According to r²SCAN on HSE06 geometries, the magnesium-hafnium pair (Mg(Al)–Hf(Al)) in AlN (charge -1, spin 1/2, about Cs symmetry, nucleus: Al with 4 N at 1.89 to 1.93 Å, 2.98 Å from the atom with the most spin, mean of 2 alike) (remark: the isotropic part lacks core polarization) has an isotropic component of the aluminum-27 hyperfine interaction of 14.6 MHz and a ²⁷Al anisotropic hyperfine constant b (A∥ = a + 2b) of 7.98 MHz.